DFT results

- an O vacancy with added S near the interface of amorphous HfO2 on amorphous In2O3, 2.0 Å into the amorphous HfO2 from interface 1: r2SCAN (remark: one site in one model; one charge is only metastable; the same calculation in HSE06 missed its lab check) (+4/+3) charge transition level above the VBM of amorphous In2O3 1.97 eV